{"formula": "decomposition of surface-bound MoOBr to surface-bound MoO and bromine adatom on Mo(321)", "xc": "rev-vdW-DF2", "Mo-Br bond length in the transition state (breaking bond) [angstrom]": 2.98, "abs(ν_imag) at the TS, rigid slab [cm-1]": 48, "net atomic Bader charges summed over the adsorbate in the transition state [e]": -1.23, "zero-point vibrational energy correction to the forward reaction barrier [eV]": -0.01}